Computed values

- BiInPt6 in P4/mmm, tetragonal, +1.5% uniaxial strain along [001], other dimensions held: PBE calculated band gap 0.00 eV
- AlGa3In2P6 in P3m1, trigonal: AM05 hole mass (harmonic mean over directions) 0.284 m_e
- Zn3SeTe2 in P3m1, trigonal: Stillinger-Weber (force field) bulk modulus 69 GPa
- Ni3RuTi4Si4 in Pm, monoclinic: MACE-MPA-0 (machine-learned potential) bulk modulus 166 GPa
- FeCu6GeS8 in F-43m, cubic, -0.8% biaxial strain in the (001) plane: PET-OMat-S (machine-learned potential) energy relative to the unstrained cell 0.548 meV/atom, mean in-plane stress, positive in tension -0.578 GPa
- WNbSe4 in P-3m1, trigonal: GFN1-xTB (tight binding) density of states within about 0.4 eV of the Fermi level 0.545 states/eV per atom
- HfSTe, sheet, +1.2% biaxial strain in its plane: PBEsol (remark: without LO-TO splitting) highest zone-center phonon 285 cm⁻¹
- NiCoRu in I4mm, tetragonal: SevenNet-l3i5 (machine-learned potential) bulk modulus 241 GPa
- cubic perovskite CdCsF3 in Pm-3m, cubic, +3.6% uniaxial strain along [001]: PBE+D3 (remark: doubtful) hole mass (harmonic mean over directions) 1.125 m_e
- MoWSe2Te2 in P3m1, trigonal, +2.25% biaxial strain in the (0001) plane: PBE hole mass (harmonic mean over directions) 0.873 m_e
- Ti3HfSi8 in C222, orthorhombic: PET-MAD-S 1.6 (machine-learned potential) formation energy -0.50 eV per atom
- Ga2BP3 in Imm2, orthorhombic, at 10 GPa: PBEsol volume 15.5 Å³ per atom